## orthorhombic CoFe14Zn (Cmmm)
DFT-r2SCAN results
E_form: -0.03 eV atom⁻¹

## ZrTa3Fe8 (R3m)
DFT-r2SCAN results
E_form: -0.09 eV atom⁻¹

## La5Ga2Sn5 (C2/m)
DFT-r2SCAN results
E_form: -0.81 eV atom⁻¹

## triclinic Cl6HPuRb2 (P-1)
r²SCAN+rVV10 results
E_form: -2.01 eV atom⁻¹